We ran HSE06-D3(BJ)//r²SCAN+rVV10 on the reaction Mn(NH3)* + NH3(g) → Mn(NH3)2* at a top Mn atom (originally bonded to 5 Cl) on MnCl₂(101̄4) (surface area of 1.58 nm² per cell) (remark: not checked against measurements) and found that its ΔE_uptake of the ligand is -0.72 eV. When SiMe3F adsorbed on bare C54-TiSi2(001) (molecularly adsorbed at 0.64 per nm²) is calculated with r²SCAN+rVV10 (remark: not checked against measurements; the thin slab distorts; the surface is metastable, as it has a lower form; at best metastable, as a reacted form is lower in r2SCAN+rVV10), the binding energy to the surface (negative if bound) is -0.95 eV. When intermetallic CoZn₁₃ (C2/m) (structure relaxed with r2SCAN, axes chosen so that a > b > c) is calculated with r²SCAN + Boltzmann transport with a constant relaxation time (remark: this method missed its lab check on Hall coefficients for a constant mean free path), the 295 K ordinary Hall coeff. (low field, avg. over directions, − for electrons, + for holes) is 2.61 ×10⁻¹⁰ m³/C. When the reaction O-H* + Ru(tmm)(CO)3 → O-Ru(CO)3(tmm·H)* (Ru(tmm)(CO)3 = tricarbonyl(trimethylenemethane)ruthenium) at a full inhibitor layer of pivalic acid (bound by tBuCOOH + OH* → C5H9O2* + H2O; 2.8 per nm²) on amorphous SiO₂ surface bearing 4.1 OH groups per nm² (at a gas pressure of 10 Pa, in a 1.45 nm² simulation cell) is calculated with transition-state theory on HSE06-D3(BJ)//r²SCAN+rVV10 (remark: not checked against measurements; one patch of a glass that a learned potential made; the slab has a lower form; with estimated vibrations), the log10 of the forward rate constant from the adsorbed state (s⁻¹) at 250 °C is -11.1. We ran r²SCAN on HSE06 geometries on the V_Al-B_Al complex in aluminum nitride AlN (charge -2, spin 1/2, about C1 symmetry, nucleus: N with 1 B at 1.68 Å and 3 Al at 1.92 to 1.94 Å, 2.5 Å from the atom with the most spin) and found that its ¹⁴N nuclear quadrupole coupling constant is 1.52 MHz and its spin density integrated over the atom's Voronoi cell is 0.079 electrons. When t-phase Hf₀.₅Zr₀.₅O₂ (P42/nmc) with 12.5% Cr (cation-site basis) and 3.12% compensating O vacancies (O-site basis) (fully relaxed Hf₁₄Zr₁₄Cr₄O₆₂ supercell, one special quasi-random structure) is calculated with LDA (remark: not checked against measurements; the tetragonal cell is distorted, and is tetragonal only on average), the one third of the trace of the optical dielectric tensor is 5.68. We ran r²SCAN on (La,Ge):Hf₀.₅Zr₀.₅O₂, tetragonal P42/nmc, 6.25% La plus 3.12% Ge cation-site substitution with compensating vacancies on 1.56% of O sites (fully relaxed Zr₁₅Hf₁₄La₂GeO₆₃ supercell, one special quasi-random structure) (remark: the same calculation in r2SCAN+rVV10 missed its lab check) and found that its ε_r^S (static, mean) is 46.0, its lowest principal low-frequency permittivity at constant strain, electronic plus ionic is 21.8, its intermediate principal value of the clamped static dielectric tensor is 49.2 and its largest principal low-frequency dielectric constant, clamped (fixed strain) is 67.0. When a P_As center in cubic BAs (F4̄3m) (neutral charge state, defect density 1×10²⁰ cm⁻³) is calculated with HSE06 (partly with r²SCAN force constants) + T-matrix and Boltzmann transport (remark: the same calculation in r2SCAN missed its lab check), the average phonon-defect scattering rate at 1.5 THz due to the mass difference only is 0.070 ns⁻¹, the average phonon-defect scattering rate at 2 THz due to the mass difference only is 0.22 ns⁻¹, the average phonon-defect scattering rate at 3 THz due to the mass difference only is 1.2 ns⁻¹, the average phonon-defect scattering rate at 4 THz due to the mass difference only is 4.3 ns⁻¹, the average phonon-defect scattering rate at 6 THz due to the mass difference only is 30 ns⁻¹ and the average phonon-defect scattering rate at 8 THz due to the mass difference only is 52 ns⁻¹.